First-principles data

## Hf5CN4 (space group I4/m), at 6 GPa
DFT-HSE06 results
density of states within about 0.2 eV of the Fermi level: 0.223 states/eV per atom